First-principles data

Formula, Space group, Case, Functional, Remark, Vertical emission energy if radiative (electron capture at charge -2) [eV], Vertical photoionization energy (electron release from charge -3) [eV]
monoclinic HfO2, P21/c, "Ag on Hf's site, net spin 1 μB at charge -2 and 0 μB at charge -3", DD-r2SCAN, such values missed their lab check, 1.86, 4.31